Formula  Symmetry  Theory  Result
AlCd2  I4/mmm  MACE-MPA-0 (machine-learned potential)  lowest optical-branch frequency at the BZ center (negative for an imaginary mode) 79.33 cm⁻¹
AlB4GaN6  Pm  HSE06@PBE  calculated Eg 4.2 eV